DFT results

Ca$_3$As$_2$ (calcium arsenide) [R-3c, No. 167]
functional: r²SCAN
formation energy: -1.33 eV/atom

V$_2$O$_5$ (vanadium(V) oxide) [Pnma, No. 62]
functional: r2SCAN+rVV10
computed band gap: 2.33 eV
expt.: V2O5 (Pmmn): band gap = 2.17 eV (n-type, bulk oxide)

Ni$_2$Y [Fd-3m, No. 227], (211) slab, no spin
functional: r²SCAN
surface energy: 1.69 J/m2

RbSb2Se4 [P-1]
functional: r2SCAN+rVV10
shear modulus: 12 GPa
Young's modulus: 30 GPa

CdInMg$_6$ [P-6m2, No. 187]
functional: r²SCAN
bulk modulus: 45 GPa

hexagonal BiRb$_3$, (0001) slab
functional: r2SCAN+rVV10
surface energy: 0.22 J/m2

In2AlN3 [Cmc21]
functional: HSE06
computed least direct gap: 2.10 eV

FeMoSi [Pnma, No. 62], (101) slab
functional: r²SCAN
surface energy: 2.67 J/m2